Simulation summary

compound  symmetry  case  functional  remark  result
cyclo[C(CH)CCCHCH] on the Al-terminated (110) surface of D0₂₃ ZrAl$_{3}$  -  -  RPBE//rev-vdW-DF2  the same calculation in rev-vdW-DF2 missed its lab check  formation energy w.r.t. CH$_{4}$(g) + H$_{2}$(g) 8.79 eV
alpha-GaN  -  pair made of interstitial nitrogen and a scandium-for-gallium substitution (N$_{\mathrm{i}}$–Sc$_{\mathrm{Ga}}$), charge +2, spin 1/2, about Cs symmetry, nucleus: Ga with 4 N at 1.89 to 2.04 Å, 2.04 Å from the atom with the most spin, mean of 2 alike  HSE06 hybrid DFT  the isotropic part lacks core polarization  A$_{iso}$(⁶⁹Ga) 26.3 MHz; dipolar hyperfine coupling T(⁶⁹Ga) (A∥ = A$_{iso}$ + 2T) 21.0 MHz
otherwise H-terminated 4H-SiC(0001)  -  reaction H(g) + NH2* → NH* + H2(g) (abstraction by a radical) at a surface Si atom, a neighbouring Si bears H, 0.98 nm² cell  r2SCAN+rVV10  -  d(H–H) at the TS (bond formed) 0.83 Å; transition-state interatomic distance of the N–H bond broken in the reaction 1.44 Å; lower bound on the imaginary vibrational wavenumber of the transition state 813 1/cm
reaction of F⁻ and NH$_{4}$⁺ with GeH$_{2}$(OH)-GeH$_{3}$ in water breaking the Ge-Ge bond (cluster model of Ge)  -  3 further explicit waters, etchant at 1 mol/L, its parts already together, associative path  LC-ωPBE-D3(BJ)/SMD//B3LYP-D4  this method missed its lab check; no saddle was found, so a constrained structure stands in for it  first transition-state free energy referenced to the reactants at infinite separation (germanium–fluorine bond formation, 25 °C) 45.5 kJ/mol
the reaction PtF6(g) + 3 Zn(C2H5)2(g) → Pt(s) + 3 Zn(g) + 6 C2H4(g) + 6 HF(g)  -  -  ωB97M-V with measured sublimation enthalpies  this method missed its lab check  Δ$_{r}$H(298 K) -5.19 eV
gas-phase dissociative electron attachment e⁻ + BCl2(NHtBu) → BCl(NHtBu) + Cl⁻  -  -  CCSD(T)//ωB97X-D3(BJ)  not checked against measurements  E$_{th}$ (thermochemical, 0 K) 1.56 eV
hydroxylated anatase TiO2(001), with 4.7 terminal OH per nm²  -  Ti atom (bonded to 4 Cl, and to O of the surface) of intact adsorbed TiCl4, coverage 0.78 per nm²  PBEsol ΔSCF on r2SCAN+rVV10 geometries  its lab check passed, but had no case like this; the real surface's full reconstruction is left out; its calibration, in a metal, may not carry over; a bond of the surface opens; less sure, as electrons probably drifted into a level that the hole pulls down; less sure for a transition metal in a compound  BE(Ti 2p3/2) relative to E$_{vac}$ of the surface prior to adsorption (single-line experimental calibration) 463.15 eV
bare Mo(110)  -  band of the C-C stretch of CH bonded to two C and Ru (mixed with the bend of CH bonded to two C and Ru; the higher in wavenumber of 2 such; 2 modes per cell) at the reacting site after the step RuCp2 → Ru(C5H5)* + C5H5*, 1.1 nm² cell  GGA-PBEsol  not checked against measurements; the product may have lower forms  absolute IR intensity A per cell (E-field perpendicular to the surface) 0.2 km/mol
interstitial hydrogen in amorphous indium tin oxide (In:Sn = 5:1)  -  155-atom sample no. 2  DD-PBE0 + transition-state theory with r2SCAN prefactors  a learned potential made the glass; the activation energy is too high, to judge by measurements on In-Ga-Zn oxides  E$_{a}$(D) of the defect (q = +1, 100–400 °C) 1.37 eV; log D$_{0}$ (base 10, D$_{0}$ in cm²/s) from the Arrhenius relation D = D$_{0}$ exp(-E$_{a}$/kT), q = +1, 100 to 400 °C -2.2
AlN(10-10), with one F on each top Al and one H on each top N  -  etch step *AlF + *N + HF(g) + H2O(g) → *AlF-F + *N-H + H2O(g), where F is shared with Al (HF splitting its H-F bond over AlF and N, with H2O as the proton's relay), 0.93 nm² cell  HSE06-D3(BJ)//r2SCAN+rVV10  not checked against measurements; a better way to the gas may need less  E$_{des}$ of the gaseous product 0.62 eV
Al diffusion along the coincidence interface of Cu(111) with two sheets of graphene  -  matched at 12:13 surface cells, rotated by 16.1°, graphene strained by -1.5% and -1.5%  r2SCAN+rVV10  the same calculation in r2SCAN missed its lab check; an idealized interface  migration barrier of the Al_Cu–V_Cu complex in the [$\bar{1}$01] direction 0.74 eV; migration barrier of the Al_Cu–V_Cu complex in the [1$\bar{2}$1] direction 0.74 eV; migration energy of the Al interstitial or interstitialcy along [$\bar{1}$01] 1.01 eV; migration energy of the Al interstitial or interstitialcy along [1$\bar{2}$1] 1.01 eV
clean diamond C(100)(2×1), symmetric-dimer reconstruction  -  O atom (bonded to C, and to C of the surface; accepting an H bond from O) of intact adsorbed acetylacetone (enol), coverage 0.99 per nm²  PBEsol ΔSCF on r2SCAN+rVV10 geometries  not checked against measurements; at best metastable, as a reacted form is lower  core-level shift (CLS) of O 1s with respect to O bound to C in the free acetylacetone molecule 0.77 eV
cuprite Cu$_{2}$O  -  pair made of a zinc-for-copper substitution and a zinc-for-copper substitution (Zn$_{\mathrm{Cu}}$–Zn$_{\mathrm{Cu}}$), in its lowest form at each charge  DD-r2SCAN  not checked against measurements  defect relaxation volume for q = 0 3.8 Å^3; (dE_f/dε_∥)_min over orientations, (001) biaxial strain, tension positive, q = 0 -39 meV/%; max. slope of formation energy vs. (001) biaxial tensile strain across orientational variants of the defect, charge 0 8 meV/%; minimum ∂E$_{form}$/∂ε over orientations, uniaxial tension along [110] with lateral relaxation, charge state 0 -32 meV/%; strain derivative of the defect formation energy for uniaxial stress along [110] (tensile strain positive), charge state 0, maximum over defect orientations 10 meV/%
aluminum interstitial in amorphous MgAl$_{2}$O$_{4}$  -  charge +3, mean over cells  HSE06 on r2SCAN geometries  not checked against measurements; a learned potential made the glass; a lower path may be missing  activation barrier for moving 10 Å from the ground-state site 3.18 eV
amorphous indium gallium zinc oxide with an atomic ratio of In:Ga:Zn = 1:3:6  -  O atom (bonded to 1 In, 1 Ga and 2 Zn at 1.99 to 2.11 Å), defect-free, quenched sample 6  LAK on r2SCAN geometries  such values missed their lab check; a learned potential made the glass  ¹⁷O NMR quadrupolar coupling parameter C_Q 2.48 MHz
IrSi  Pnma  dissolved Co, rich limits set by the pure elements or spontaneous vacancies, ignoring other compounds  r2SCAN meta-GGA  this method missed its lab check; this route is in doubt  Q (V_Si mechanism, equilibrium, Ir-rich, from the most stable site) 3.30 eV; Q (V_Si mechanism, equilibrium, Si-rich, from the most stable site) 7.69 eV
clean, OH-free siloxane surface of α-quartz SiO$_{2}$(0001)  -  reaction AlMe3 → AlMe2* + Me* (dissociative adsorption), 1.44 nm² cell  RPBE//r2SCAN+rVV10  not checked against measurements; another bond may react more easily; may be largely strain  energy change on forming the product from the separated reactants 3.07 eV
outward N diffusion at the C49-TiSi$_{2}$(021) surface with Si termination  -  axes a < c < b, the most weakly bound atom of an adsorbed layer of 4.9 N atoms/nm² (4 per cell), with the others left on the surface, from its most stable site 2.37 to 4.73 Å deep to that up to 2.37 Å deep  BEEF-vdW + harmonic transition-state theory on rescaled rev-vdW-DF2 geometries and vibrations  not checked against measurements; the real surface would probably be partly covered by its own adatoms; a lower minimum on the inner side makes the barrier from there higher  rate constant at 200 °C expressed as log₁₀(k/s⁻¹) -1.0; rate constant at 300 °C expressed as log₁₀(k/s⁻¹) 1.5; rate constant at 400 °C expressed as log₁₀(k/s⁻¹) 3.2
diamond cubic Si  Fd-3m  interstitial Ca, charge 0, spin 1, about C3v symmetry, nucleus: Si with 4 Si at 2.34 to 2.36 Å, 4.56 Å from the atom with the most spin, mean of 6 alike  PBEsol on HSE06 geometries  probably depends on the cell's size; rough, as it's sensitive to the k-mesh; the isotropic part lacks core polarization  A$_{iso}$(²⁹Si) -16.8 MHz; b(²⁹Si) (A∥ = a + 2b) 0.03 MHz
zinc-blende BN  -  cobalt-for-boron substitution (Co$_{\mathrm{B}}$), charge 0, spin 1, about Cs symmetry, nucleus: B with 4 N at 1.55 to 1.58 Å, 2.58 Å from the atom with the most spin, mean of 2 alike  DD-PBE0 on HSE06 geometries  -  isotropic ¹¹B hyperfine coupling constant 0.62 MHz; ¹¹B anisotropic hyperfine constant b (A∥ = a + 2b) 1.28 MHz; ¹¹B quadrupolar coupling constant C$_{Q}$ -0.21 MHz; spin-up minus spin-down electron count in the atom's Voronoi cell 0.002 electrons
pristine TiN(100)  -  N atom (in C3H10NSi; bonded to H and Si, and to Ti of the surface) of the adsorbed product of the step SiMe3(NHSiMe3) → SiMe3* + NHSiMe3*, coverage 0.86 per nm²  RPBE ΔSCF on r2SCAN+rVV10 geometries  not checked against measurements; the program warned about the relaxation's electronic state; the product may have lower forms; the hole is probably overscreened in this small cell  core-level N 1s binding-energy shift (relative to N bonded to H and 2 Si in gaseous SiMe3(NHSiMe3), after adding the adsorbate-free surface's work function) -3.18 eV
Fd-3m Ge_(1−x)S_x with x = 1.56% (6.8×10²⁰ substitutional S atoms per cm³)  -  periodic array of neutral dopants, at the undoped r2SCAN lattice, no spin-orbit coupling, conduction band edge taken at L  r2SCAN meta-GGA  not checked against measurements; its carriers are neither clearly free nor bound  VBM shift upon doping, with host-core alignment -0.116 eV; spectral weight retained by the valence band edge 94 %; S contribution to the valence band maximum 1.9 %; host-core-aligned shift of the conduction band minimum (CBM) with doping -0.125 eV; Bloch spectral weight of the CB edge 92 %; fraction of the conduction band edge state on sulfur 1.8 %
an N vacancy with added Cl near the interface of SiO2 on GaN(1-100)  -  0.5 Å into the GaN from interface 1  TASK  one site in one model; shallow levels aren't counted; includes a wider rearrangement of the stack; its depth differs with its charge  stable charge state at the VBM of GaN 2 e; lowest-energy charge state with the Fermi level at the GaN CBM 0.00 e
Ge(100)-2×1 surface saturated with H–Ge–Ge–OH dimers, all oriented the same way within a row  -  C atom (in C9H21O3Ti; bonded to H, O and 2 C; one of 3 alike) of the adsorbed product of the step O-H* + Ti(OiPr)4 → O-Ti(OiPr)3* + iPrOH, coverage 0.78 per nm²  HSE06 ΔSCF on r2SCAN+rVV10 geometries  its lab check passed, but had no case like this; the product may have lower forms  BE(C 1s) relative to E$_{vac}$ of the surface prior to adsorption (single-line experimental calibration) 291.33 eV